First-principles data

Au on W's site in free-standing monolayer 2H-WS2
functional: dielectric-dependent range-separated hybrid r²SCAN
most stable charge with Fermi level in mid gap: 0.00 e
highest stable charge: 1 e
lowest stable charge: -1 e

the aqueous cleavage of the Ge-Ge bond of GeH2(GeH3)-GeH3 (a cluster model of germanium) by NH3, 3 further explicit waters, etchant at 1 mol/L, an alternative to the lowest path found, direct path with no adduct
functional: LC-ωPBE-D3(BJ)/SMD//B3LYP-D4
remark: this method missed its lab check; rough, as a constrained structure stands in for a saddle; ωB97M-V's barriers for Ge and SiGe are far above those from measured etch rates
Gibbs energy barrier at 25 °C (largest rise from the reactants or any minimum reached first): 159.0 kJ/mol

zinc-blende GaAs, Sn at the Ga position, lowest-energy configuration for each charge state
functional: HSE06
relaxation volume (charge +1, Fermi level at the valence band top): 12.0 Å³
relaxation volume (charge +1, Fermi level at the conduction band bottom): 30.7 Å³
slope of the formation energy with tensile biaxial strain in the (001) plane (charge +1, Fermi level at the valence band top): -62 meV/%
slope of the formation energy with tensile strain under uniaxial stress along [110] (charge +1, Fermi level at the valence band top): -30 meV/%

the gas-phase ion-pair formation e⁻ + RuMeCl → RuMe⁺ + Cl⁻ + e⁻
functional: CCSD(T)//ωB97X-D3(BJ)
remark: not checked against measurements; a ground state's spin is unsure
thermochemical threshold energy at 0 K: 7.65 eV

amorphous SiO<sub>2</sub> surface with 4.1 OH groups per square nanometer, reaction O-H* + SiH2Me2 → O-SiHMe2* + H2 (first ligand exchange), cell area 1.45 nm²
functional: r²SCAN+rVV10
remark: this method missed its lab check on barriers; one patch of a glass that a learned potential made
activation barrier (from the adsorbed state): 1.54 eV
transition-state energy (relative to the separated reactants): 0.93 eV
reverse barrier (from the adsorbed products): 2.25 eV
overall barrier (largest rise from any state to a later one, desorption included): 1.54 eV

gaseous Cu2(C9H19N2O)2 (C9H19N2O has SMILES CCOC(=NC(C)C)[N-]C(C)C), from the crystal with space group P21/c, 2 formula units per primitive cell
functional: rev-vdW-DF2
dipole moment: 1.08 D
lowest harmonic wavenumber: 8 cm-1
mean Cu-N bond length: 1.870 Å
mean bridged Cu-Cu distance: 2.446 Å

ZrO<sub>2</sub> (polar orthorhombic Pca2₁) doped with Sr on 3.12% of the cation sublattice and charge-balanced by vacancies on 1.56% of O sites, (001) layer under equibiaxial strain of +2%, one Zr<sub>31</sub>SrO<sub>63</sub> special quasi-random cell, domain-wall-free switching through Pbcm with oxygen displaced across the cation layers
functional: r²SCAN
remark: not checked against measurements
switching barrier: 153.2 meV per formula unit
energy of the reversed state relative to the start, with the dopants left in place: 0.0 meV per formula unit
spontaneous polarization (half the charge switched along c): 70.4 μC/cm²

amorphous-phase Ga<sub>2</sub>O<sub>3</sub>, Ga atom (neighbours O at 1.89, 1.92, 2.09 and 2.09 Å; nearest metal Ga at 3.05 Å; 1.76 Å from the defect) with the most spin in its sphere at an O vacancy holding one H (charge 0; as H on metal; the missing O was bonded to 3 Ga; nearest metals Ga at 1.8 Å, Ga at 1.8 Å, Ga at 2.5 Å, Ga at 3.1 Å and Ga at 3.4 Å)
functional: LAK on r²SCAN geometries
remark: not checked against measurements; a learned potential made the glass; the isotropic part lacks core polarization; this form is never the stable one in HSE06
isotropic ⁶⁹Ga hyperfine coupling: 2729 MHz
principal ⁶⁹Ga hyperfine value (smallest in size): 2663 MHz
principal ⁶⁹Ga hyperfine value (middle in size): 2668 MHz
principal ⁶⁹Ga hyperfine value (largest in size): 2855 MHz

neutral loss of NCO on electron ionization of gaseous SnH<sub>3</sub>(NCO) (products: SnH<sub>3</sub>⁺ + NCO + 2 e⁻)
functional: r²SCAN-D4//ωB97X-D3(BJ)
remark: not checked against measurements
thermochemical threshold energy at 0 K: 11.47 eV

amorphous InGaZnO4, Zn atom (bonded to 3 O; to 4 O without the defect; 1.62 Å from the defect) at an O vacancy (charge 0; the missing O was bonded to 1 In, 1 Ga and 1 Zn; nearest metals Zn at 1.6 Å, Ga at 1.9 Å, In at 1.9 Å, Ga at 2.6 Å and Ga at 3.0 Å)
functional: HSE06 on r²SCAN geometries
remark: such values missed their lab check; a learned potential made the glass
quadrupole coupling C_Q of ⁶⁷Zn: 15.1 MHz

Rh<sub>65</sub>N<sub>35</sub> in amorphous form, melt-quenched, static structure
functional: PBEsol + Kubo-Greenwood
remark: the same calculation in r2SCAN missed its lab check on glasses; some light atoms bonded to each other; partly a metal with trapped N2 molecules; not fully relaxed; a learned potential made the glass
residual resistivity: 156 μΩ cm

surface reaction SiH<sub>3</sub>CH<sub>2</sub>CHCH<sub>2</sub>* → SiH<sub>2</sub>CH<sub>2</sub>CHCH<sub>2</sub>* + H* on the Si-terminated IrSi(011) surface (axes b < a < c)
functional: harmonic transition-state theory on rev-vdW-DF2
remark: this method missed its lab check on barriers; it probably has a faster way to split
log10 of the backward rate constant in s⁻¹ (300 °C, per site at unit coverages): -3.1
log10 of the reaction probability per collision from the gas (300 °C): 0.0

amorphous Si<sub>3</sub>N<sub>4</sub> with surface densities of 4.3 NH<sub>2</sub> and 4.3 NH per nm², bis(tert-butylimido)bis(dimethylamido)molybdenum adsorbed on a full inhibitor layer of acetic acid (bound by AcOH + NH2* → C2H3O2* + NH3; 4.3 per nm²), less one molecule per cell,, 1.16 nm² periodic slab, gas held at 10 Pa
functional: transition-state theory on rev-vdW-DF2//r²SCAN+rVV10
remark: not checked against measurements; one patch of a glass that a learned potential made; the slab has a lower form; with estimated vibrations
log10 of the equilibrium fractional coverage by the intact molecule, ignoring reactions (250 °C): -8.6

amorphous ternary oxide containing indium and zinc in a mole ratio of 1 to 3, Zn atom (bonded to 5 O; to 4 O without the defect; 3.98 Å from the defect) at an O vacancy (charge +2; the missing O was bonded to 1 In and 3 Zn; nearest metals In at 2.1 Å, Zn at 2.3 Å, Zn at 2.7 Å, Zn at 3.1 Å and Zn at 3.2 Å)
functional: r²SCAN
remark: not checked against measurements; a learned potential made the glass; without the cell's charged background, about 0.2 eV higher per unit of positive charge; with the core hole its sign may differ
initial-state Zn 1s binding-energy shift (relative to its element's mean in the defect-free film): 0.26 eV
initial-state Zn 1s binding-energy shift (relative to the same atom without the defect): 0.52 eV

one Ta atom on a free-standing trigonal-prismatic (1H) WSe<sub>2</sub> monolayer lacking one Se atom in the upper face and the Se atom directly beneath it, adatom at its adsorption site, supercell with 79 sheet atoms
functional: HSE06+rVV10 on r²SCAN+rVV10 geometries
highest filled level relative to the vacuum (on the atom's side): -4.69 eV
lowest empty level relative to the vacuum (on the atom's side): -3.78 eV

isolated Sr⁰–Os⁰ atom pair, lowest electronic state found, relative to the separated-atom limit
functional: scalar-relativistic CCSD(T)
remark: not checked against measurements
interaction energy (0.6 Å apart): 1771.4 eV
interaction energy (0.7 Å apart): 1015.0 eV
interaction energy (0.8 Å apart): 609.2 eV
interaction energy (0.9 Å apart): 370.8 eV
interaction energy (1 Å apart): 227.4 eV

otherwise H-covered Si0.75Ge0.25(001)-2×1, reaction Cl* + H* → HCl(g) (recombinative desorption) at neighbouring atoms of two dimers in one row (Si-Cl and Si-H), 2.41 nm² cell
functional: transition-state theory on HSE06-D3(BJ)//r²SCAN+rVV10
remark: r2SCAN+rVV10 missed its lab check on barriers; a lower path may exist; one random arrangement of the alloy; the saddle may be that of another motion
log10 of the rate constant of crossing the barrier in s⁻¹ (400 °C): -8.9
log10 of the rate constant of crossing the barrier in s⁻¹ (600 °C): -3.4
log10 of the rate constant of crossing the barrier in s⁻¹ (800 °C): 0.0
log10 of the rate constant of crossing the barrier in s⁻¹ (1000 °C): 2.3

InAl7N8 [Cm], W on Al's site, an ordered alloy, on the 4b site with 4 N neighbours at a mean 1.90 Å
functional: r²SCAN with HSE06 band edges
highest stable charge: 3 e

gaseous AlMe2(NHMe), name: dimethyl(methylamido)aluminium
functional: CCSD(T)//ωB97X-D3(BJ)
remark: not checked against measurements
adiabatic ionization energy: 8.33 eV

isolated He⁰–I⁰ atom pair, lowest state found, impact parameter b = 0, vs. E<sub>cm</sub>
functional: scalar-relativistic MP2
remark: not checked against measurements
distance of closest approach (at 1000 eV): 0.290 Å
distance of closest approach (at 3000 eV): 0.1662 Å

gas-phase dissociative electron attachment e⁻ + MoMeF → MoF + CH3⁻
functional: CCSD(T)//ωB97X-D3(BJ)
remark: not checked against measurements
thermochemical threshold energy at 0 K: 2.37 eV

wurtzite GaN, Ru interstitial, total spin moment of 1 μB in the +1 charge state and 0 μB in the 0 charge state, with a metastable structure in the 0 charge state
functional: HSE06
remark: one charge is never the lowest (negative U); one charge would lose its carrier to a band; the carrier changes its orbital on the way; from an extrapolated curve; such barriers missed their lab check, and real ones can be far lower
Marcus capture barrier (electron capture at charge +1): 0.32 eV
classical capture barrier from the configuration-coordinate curves (hole capture at charge 0): 1.42 eV
Marcus capture barrier (hole capture at charge 0): 0.82 eV

gaseous VO(OMe), name: methoxooxovanadium
functional: r²SCAN-D4//ωB97X-D3(BJ)
remark: the singlet is spin-contaminated, so the true gap is probably about twice this
electronic energy of the singlet relative to the triplet: 0.19 eV

orthorhombic NiSi [Pnma], free-standing (010) nanofilm (thickness 1.34 nm), 8 ML, T = 300 K, I ∥ [001]
functional: RPBE on rescaled r²SCAN geometries
remark: not checked against measurements
ballistic conductance per width: 7.73 G₀/nm
ballistic conductance per cross-sectional area: 0.441 ×10¹⁵ S/m²
ratio to the bulk's ballistic conductance per area: 0.901
ratio to the bulk's conductivity (at the same constant relaxation time): 0.536